Crystal & Space group & Case & Theory & Result \\
\hline
monoclinic Hf$_{2}$TiSnO$_{8}$ & Cm & - & HSE03 & theoretical bandgap energy 4.4 eV \\
LiMgAs & P4/nmm & (100) surface, 7.9 Å film & PET-MAD-S 1.6 (machine-learned potential) & surface energy 0.8 J m⁻² \\